Simulation summary

## ordered GeSe$_{0.25}$S$_{0.75}$ [P$\bar{1}$], Mo$_{\mathrm{i}}$ center, an ordered alloy
r2SCAN+rVV10 results
Bader charge of the Mo atom in charge state +4: 1.19 e
Bader charge of the Mo atom in charge state +2: 0.84 e
Bader charge of the Mo atom in charge state 0: 0.64 e
Bader charge of the Mo atom in charge state -2: 0.75 e
Bader charge of the Mo atom in charge state -4: 0.58 e

## ordered inverse spinel Zn$_{2}$SnO$_{4}$ [P4$_{1}$22], Mo$_{\mathrm{Zn}}$ center, on the 4a site with 6 O neighbours at a mean 2.13 Å
r²SCAN results
Bader charge of the Mo atom in charge state +4: 2.83 e
Bader charge of the Mo atom in charge state +3: 2.58 e
Bader charge of the Mo atom in charge state +2: 2.28 e
Bader charge of the Mo atom in charge state +1: 1.90 e